Simulation summary

Formula	Case	Method	Remark	Base-10 logarithm of the unimolecular rate constant from the adsorbed state in s⁻¹ at 250 °C	Decadic logarithm of the reverse reaction rate constant, k in s⁻¹, at 250 °C	log10 of the reaction probability per impingement at T = 250 °C
amorphous SiO2 with 4.1 OH per nm²	reaction O-H* + Ta(NMe2)5 → O-Ta(NMe2)4* + HNMe2 (Ta(NMe2)5 = pentakis(dimethylamido)tantalum), 1.45 nm² cell, gas at 10 Pa	transition-state theory on optB88-vdW//r²SCAN+rVV10	r2SCAN+rVV10 missed its lab check on sticking probabilities; a lower path may exist; one patch of a glass that a learned potential made; the slab has a lower form	12.9	10.0	0.0